DFT results

| Crystal | Symmetry | Method | Remark | Total magnetic moment per atom [μB per atom] |
|---|---|---|---|---|
| orthorhombic Cs(H2S)2(SeH) | Pmc21, No. 26 | HSE06 | - | 0.00 |
| triclinic Bi2Hf31Ti11O88 | P1, No. 1 | r²SCAN | - | 0.00 |
| tetragonal NaSrBi2Se4 | I-4m2, No. 119 | r2SCAN+rVV10 | - | 0.00 |
| hexagonal BaHfN2 | P63/mmc, No. 194 | r2SCAN+rVV10 | - | 0.00 |
| tetragonal Ti2CuHg | P4/nmm, No. 129 | r²SCAN | the magnetic order is undecided | 0.00 |
| monoclinic Na6Mg3Si4Se12 | P2, No. 3 | r2SCAN+rVV10 | - | 0.00 |
| monoclinic Er4Mg7Ge6 | C2/m, No. 12 | r²SCAN | 4f moments left out | 0.00 |
| Bi5Ti2Ta15Nb2O54 | P1 | r2SCANh | - | 0.00 |
| orthorhombic BiIn2O2F5 | Cmc21, No. 36 | r2SCAN+rVV10 | - | 0.00 |
| triclinic CuRe8Te8Se8Cl31 | P1, No. 1 | HSE06+D3 | - | 0.00 |
| Zn19S18 | P3m1 | r²SCAN | - | 0.00 |
| orthorhombic LiHoGe2Te4 | Pbam, No. 55 | r2SCAN+rVV10 | 4f moments left out | 0.00 |
| beta-FeB4O7 | - | r2SCAN+U | - | 0.00 |
| trigonal Zr5Hg2Tl2C2N2 | P-3m1, No. 164 | r²SCAN | - | 0.00 |
| triclinic CuGa7Ti8O28 | P1, No. 1 | HSE06 | - | 0.00 |
| Nb4CuC3Bi | P3m1 | r²SCAN | - | 0.00 |
| monoclinic Pb18Ti5WO36 | Cm, No. 8 | r2SCAN+rVV10 | the magnetic order is undecided | 0.00 |
| monoclinic Ta2Te3O14 | P21/c, No. 14 | r²SCAN | - | 0.00 |
| trigonal Bi2MgO6 | P-31m, No. 162 | HSE06 | - | 0.00 |
| rhombohedral KNaNbSbO6 | R3, No. 146 | r²SCAN | - | 0.00 |
| orthorhombic Zr2Ti3N6 | Cmmm, No. 65 | r²SCAN | - | 0.00 |
| hexagonal GaHf2GeTe2 | P63/mmc, No. 194 | r2SCAN+rVV10 | - | 0.00 |
| cubic Ag3TaS4 | P-43m, No. 215 | r²SCAN | - | 0.00 |
| orthorhombic Co2Si | Pnma, No. 62 | r²SCAN | - | 0.51 |